Computed values

Task: estimate the SevenNet-0 (machine-learned potential) result for Ga5P4Sb(0 1 0) (Cm, monoclinic) (slab thickness = 7.9 Å).
Answer: surface energy γ 0.59 J m⁻²

Q: What does HSE06 give for the (11-20) surface of Ta2N (P-31m) (10.5 Å film) (remark: doubtful: it includes the strain energy of another functional's geometry)?
A: The surface energy γ is 3.55 J m⁻².

Q: What does mBEEF give for PdYGe2(0 0 1) (Cmcm, orthorhombic) (slab thickness = 4.3 Å) (remark: doubtful: it includes the strain energy of another functional's geometry)?
A: The surface energy γ is 1.06 J m⁻².

Task: estimate the PBEsol result for the (100) surface of TaW5 (C2/m) (14.3 Å film).
Answer: surface energy γ 4.39 J m⁻²

Task: estimate the r2SCAN result for Pt2Co(1 1 0) (I4/mmm, tetragonal) (slab thickness = 5.7 Å).
Answer: surface energy γ 2.26 J m⁻²

Q: What does rigid-ion Morse (force field) give for zirconium germanate(1 0 1) (I41/a, tetragonal) (slab thickness = 13.3 Å)?
A: The surface energy γ is 2.18 J m⁻².

Task: estimate the r2SCAN result for Al2CoRh(1 1 0) (Fm-3m, cubic) (slab thickness = 12.3 Å).
Answer: surface energy γ 2.14 J m⁻²

Q: What does HSE06 give for the (11-20) surface of In2Ga2STe3 (R3m) (10.4 Å film) (remark: doubtful: it includes the strain energy of another functional's geometry)?
A: The surface energy γ is 0.09 J m⁻².

Q: What does PBEsol give for Al6FeGe2(10-10) (P-62m, hexagonal) (slab thickness = 5.8 Å)?
A: The surface energy γ is 0.95 J m⁻².

Task: estimate the PBEsol result for AgKC2(1 1 0) (P4/mmm, tetragonal) (slab thickness = 14.9 Å).
Answer: surface energy γ 0.15 J m⁻²

Q: What does r2SCAN give for RuCr8(1 1 0) (I4/mmm, tetragonal) (slab thickness = 6.0 Å) (remark: doubtful: the cells may be in different spin or electronic states, so their differences needn't come from the stated change)?
A: The surface energy γ is 2.61 J m⁻².

Task: estimate the r²SCAN+SOC result for BiPd2Ca2(1 0 0) (C2/c, monoclinic) (slab thickness = 19.4 Å) (remark: doubtful: it includes the strain energy of another functional's geometry).
Answer: surface energy γ 0.81 J m⁻²

Q: What does PBEsol give for Ag3SeF2(0 1 0) (Immm, orthorhombic) (slab thickness = 10.3 Å)?
A: The surface energy γ is 0.31 J m⁻².

Task: estimate the r²SCAN+D3(BJ)-ATM result for GaPdY2(1 1 0) (Fm-3m, cubic) (slab thickness = 5.0 Å).
Answer: surface energy γ 1.20 J m⁻²

Task: estimate the PBEsol result for In5Cl3I2(1 0 0) (C2/m, monoclinic) (slab thickness = 12.7 Å).
Answer: surface energy γ 0.01 J m⁻²

Q: What does EAM (force field) give for the (001) surface of Au2Ag3 (C2/m) (4.5 Å film)?
A: The surface energy γ is 1.14 J m⁻².

Task: estimate the HISS result for the (110) surface of CaZnIn4 (Cmcm) (13.0 Å film) (remark: doubtful: it includes the strain energy of another functional's geometry).
Answer: surface energy γ 0.55 J m⁻²

Q: What does LDA give for Cu4ScP2(11-20) (R-3m, rhombohedral) (slab thickness = 5.9 Å) (remark: doubtful: it includes the strain energy of another functional's geometry)?
A: The surface energy γ is 1.75 J m⁻².

Q: What does r²SCAN+SOC give for HgK2Cs2Sb2(11-20) (R-3m, rhombohedral) (slab thickness = 9.1 Å) (remark: doubtful: it includes the strain energy of another functional's geometry)?
A: The surface energy γ is 0.22 J m⁻².

Task: estimate the MACE-MPA-0 (machine-learned potential) result for strontium orthosilicate(0 1 0) (Fddd, orthorhombic) (slab thickness = 12.7 Å).
Answer: surface energy γ 1.15 J m⁻²

Q: What does PBEsol give for the (010) surface of SrN (C2/m) (9.3 Å film)?
A: The surface energy γ is 0.82 J m⁻².

Q: What does r²SCAN+SOC give for In4AgAu(1 0 1) (P4/mmm, tetragonal) (slab thickness = 15.1 Å)?
A: The surface energy γ is 0.66 J m⁻².

Task: estimate the LDA result for Ba2Zn2SiSn(11-20) (P-6m2, hexagonal) (slab thickness = 4.5 Å) (remark: doubtful: it includes the strain energy of another functional's geometry).
Answer: surface energy γ 0.89 J m⁻²

Task: estimate the r2SCAN result for the (100) surface of TaWN (P4/nmm) (9.2 Å film).
Answer: surface energy γ 3.63 J m⁻²